CaAgZnSi$_{2}$ (calcium silver zinc silicide) (F222), atomic ordering with I$\bar{4}$m2 symmetry by DFT (PBEsol) => V/N 17.9 Å³/atom
SnBrCl (Cmmm) by PET-MAD-S 1.6 (machine-learned potential) (remark: without LO-TO splitting) => maximum zone-center phonon frequency (no LO-TO splitting) 217 cm-1
chalcopyrite ZnGeP2 (I-42d), +3% uniaxial strain along [110], other dimensions held by PET-OMAD-S (machine-learned potential) => strain energy 8.079 meV/atom, applied uniaxial stress (σ > 0 for tension) 4.247 GPa
intermetallic Ti$_{6}$VAl$_{5}$ (P2/m) by DFT (PBEsol) => V/N 15.6 Å³/atom
SnSi$_{4}$ (tin silicide) (Imm2) by vdW-DF-C09 => computed band gap 0.22 eV
intermetallic LaNiAl (C2/m), +2.25% shear deformation between [010] and [100] by HSE06 hybrid DFT => computed band gap 0.00 eV; vs expt.: unstrained LaNiAl (phase not stated): band gap 0 eV (a metal, no gap)
intermetallic V$_{2}$MoAl (P4$_{2}$/mmc), -0.5% axial strain in the [110] direction by DFT-LDA => DOS within ~0.2 eV of E$_{F}$ 1.464 states/eV per atom
C5As4 (R3c) by HSE06+D3(BJ) => computed band gap 2.66 eV
Pt2Ni3Pb4 (P3m1), -2.25% biaxial strain in the (0001) plane by r2SCAN meta-GGA => V/N 18.5 Å³/atom
In$_{2}$Ba$_{3}$As$_{2}$P$_{2}$ (Cm) by GW (G0W0 from r²SCAN) => computed direct gap E$_{g}$,dir 0.990 eV
D03-ordered triiron aluminide by HSEsol => computed band gap 0.00 eV; vs expt.: band gap 0 eV (metallic, no gap)
ZnCoBa$_{2}$O$_{2}$S$_{2}$ (P3m1) by DFT (PBEsol) (remark: doubtful: the gap is so narrow that the bands may be inverted) => average electron effective mass 5.82 m0
Ca2Sc3Se6 (C2/m) by r2SCAN meta-GGA => Debye temperature from elastic wave velocities 338.9 K
intermetallic Co$_{4}$Ni (Immm), (100) in-plane biaxial strain of +0.8% by PBEsol+DMFT => computed band gap 0.00 eV
intermetallic MnPtCu$_{2}$ (P4/mmm), at p = 10 GPa by DFT (PBEsol) => lattice constant a 3.678 angstrom, c-axis lattice parameter 3.638 angstrom, ρ 12.72 g cm⁻³, average nearest-neighbour interatomic distance 2.587 angstrom, smallest first-neighbour distance of manganese 2.587 angstrom, distance from Mn to its farthest first-shell neighbor 2.601 angstrom
Sr$_{2}$Cu$_{2}$O$_{5}$ (strontium copper oxide) (Pbam), +1.2% axial strain in the [100] direction by DFT (PBEsol) => DOS within ~0.4 eV of E$_{F}$ 0.558 states/eV per atom, strain energy 0.715 meV/atom, applied uniaxial stress (σ > 0 for tension) 1.577 GPa
ZrHgAg$_{2}$S$_{2}$Te$_{2}$ (C2) by r2SCAN meta-GGA => E$_{f}$ -0.53 eV per atom
Ir3Co4Ag (Cm) by r2SCAN meta-GGA => net spin moment 1.10 μ_B/atom
Ga2SeS (R3m) by HSE06@PBE => computed band gap 2.07 eV
FeRh$_{2}$S$_{4}$ (iron rhodium sulfide) (P$\bar{1}$), uniaxial ε_[001] = +2%, ε$_{⊥}$ = 0 by DFT (PBEsol) => average nearest-neighbour interatomic distance 2.305 angstrom, smallest first-neighbour distance of sulfur 2.304 angstrom, distance from S to its farthest first-shell neighbor 2.489 angstrom
intermetallic Y$_{4}$Zn$_{4}$AlPb (P4/m), (100) in-plane biaxial strain of -2.4% by r2SCAN meta-GGA => DOS within ~0.2 eV of E$_{F}$ 0.559 states/eV per atom, strain energy 12.31 meV/atom, average in-plane normal stress (+ tensile, − compressive) -3.712 GPa
ScPt2Cd (P4/mmm) by r²SCAN-L (remark: doubtful: it relaxed to a cell whose proportions differ from the given one's by over 8%) => V/N 17.7 Å³/atom
K$_{2}$MgCoH$_{6}$ (potassium magnesium cobalt hydride) (P$\bar{3}$m1) by DFT (PBEsol) => bulk modulus K 22 GPa
YCuO3 (Pbcm) by MACE-MPA-0 (machine-learned potential) => bulk modulus K 135 GPa